First-principles data

Crystal  Symmetry  System  Theory  Remark  Result
ordered Si$_{1.5}$Ge$_{0.5}$C  No. 156  As incorporated on the Ge sublattice, sublattice concentration 1/4  PBEsol  -  DOS within ~0.4 eV of E$_{F}$ 0.244 states/eV per atom
Pt$_{3}$SSe$_{5}$  No. 146  Bi incorporated on the Se sublattice (site 2 of 3), with 20% bismuth  PBE+D3(BJ)  -  DOS within ~0.4 eV of E$_{F}$ 0.294 states/eV per atom
AgMo$_{2}$KC$_{2}$  No. 187  neutral Ag interstitial, 24-atom supercell  LDA  doubtful: the average over energy may be far from the value at the Fermi level itself, and can even change the other way  DOS within ~0.4 eV of E$_{F}$ 0.520 states/eV per atom
AuSn2  Pbca  -  r2SCAN  doubtful: the average over energy may be far from the value at the Fermi level itself, and can even change the other way  DOS within ~0.4 eV of E$_{F}$ 0.307 states/eV per atom
W$_{2}$Si$_{3}$C$_{5}$  No. 156  -  LDA  -  DOS within ~0.4 eV of E$_{F}$ 0.350 states/eV per atom
GaIn$_{2}$SeS$_{3}$  No. 156  Sb incorporated on the In sublattice (6-fold site), sublattice concentration 1/8  rev-vdW-DF2  -  DOS within ~0.4 eV of E$_{F}$ 0.363 states/eV per atom
InCuAgCo  No. 156  -  PBE  -  DOS within ~0.4 eV of E$_{F}$ 0.684 states/eV per atom; degree of spin polarisation around E$_{F}$ -40.65 %; largest on-site spin moment 1.571 Bohr magnetons
FeCo  No. 12  Ni incorporated on the Co sublattice (8-fold site), with 8.33% nickel  PBE  -  DOS within ~0.4 eV of E$_{F}$ 0.833 states/eV per atom; degree of spin polarisation around E$_{F}$ -55.78 %; total spin magnetic moment of the cell 51.41 Bohr magnetons; largest on-site spin moment 2.694 Bohr magnetons
NiPdCoFe$_{3}$  No. 38  Pt incorporated on the Pd sublattice, with 16.7% platinum  PBE  -  DOS within ~0.4 eV of E$_{F}$ 0.926 states/eV per atom; degree of spin polarisation around E$_{F}$ -54.33 %; total spin magnetic moment of the cell 63.9 Bohr magnetons; largest on-site spin moment 2.856 Bohr magnetons
Ga$_{2}$In$_{5}$Sb$_{7}$  No. 160  Te incorporated on the Sb sublattice (site 6 of 7), with 14.3% tellurium  PBEsol  doubtful  DOS within ~0.4 eV of E$_{F}$ 0.212 states/eV per atom
A15 PtNb$_{3}$  No. 223  Fe incorporated on the Pt sublattice, with 25% iron  PBEsol  -  DOS within ~0.4 eV of E$_{F}$ 0.934 states/eV per atom; degree of spin polarisation around E$_{F}$ 5.80 %; total spin magnetic moment of the cell 0.600 Bohr magnetons; largest on-site spin moment 0.981 Bohr magnetons
V$_{3}$Nb$_{2}$TaN$_{6}$  No. 187  C incorporated on the N sublattice (next to 3 Nb and 3 Ta), with 16.7% carbon  PBEsol  -  DOS within ~0.4 eV of E$_{F}$ 0.334 states/eV per atom
Ru$_{4}$NbTaTi$_{2}$  No. 123  Bi incorporated on the Ta sublattice, sublattice concentration 1/4  r2SCAN+SOC  doubtful  DOS within ~0.4 eV of E$_{F}$ 0.709 states/eV per atom
Co2PtNi  Pmmm  Zn substituting for Pt, 25% Zn  PBEsol  -  DOS within ~0.4 eV of E$_{F}$ 1.172 states/eV per atom; degree of spin polarisation around E$_{F}$ -65.69 %; total spin magnetic moment of the cell 16.96 Bohr magnetons; largest on-site spin moment 1.704 Bohr magnetons
Si$_{3}$C  No. 160  Mg incorporated on the Si sublattice (next to 3 C), sublattice concentration 1/21  SCAN  -  DOS within ~0.4 eV of E$_{F}$ 0.134 states/eV per atom
delafossite CoPdO$_{2}$  -  Cu incorporated on the Pd sublattice, with 14.3% copper  LAK  -  DOS within ~0.4 eV of E$_{F}$ 0.189 states/eV per atom
YSi$_{2}$  No. 191  Hf incorporated on the Y sublattice, sublattice concentration 1/12  r2SCAN  -  DOS within ~0.4 eV of E$_{F}$ 0.489 states/eV per atom
NbWS3Te  P3m1  -  rev-vdW-DF2  doubtful  DOS within ~0.4 eV of E$_{F}$ 0.479 states/eV per atom
CuBe$_{3}$  No. 12  -  revPBE  -  DOS within ~0.4 eV of E$_{F}$ 0.158 states/eV per atom
B$_{5}$AlSb$_{6}$  No. 156  Sn incorporated on the B sublattice (site 3 of 5), sublattice concentration 1/20  PBE  doubtful  DOS within ~0.4 eV of E$_{F}$ 0.139 states/eV per atom
Nb$_{2}$HfCN$_{2}$  No. 164  neutral Nb-on-Hf antisite defect, 24-atom supercell  PBEsol  -  DOS within ~0.4 eV of E$_{F}$ 0.379 states/eV per atom
ordered TiSi$_{0.5}$Ge$_{0.5}$  No. 47  neutral Ge-site vacancy, 32-atom supercell  PBEsol  -  DOS within ~0.4 eV of E$_{F}$ 0.716 states/eV per atom
SnSi$_{5}$C$_{4}$Ge$_{2}$  No. 156  As incorporated on the C sublattice (site 4 of 4), sublattice concentration 1/12  PBE  -  DOS within ~0.4 eV of E$_{F}$ 0.173 states/eV per atom
CdB$_{4}$Sn  No. 47  Al incorporated on the Cd sublattice, sublattice concentration 1/4  optB88-vdW  -  DOS within ~0.4 eV of E$_{F}$ 0.266 states/eV per atom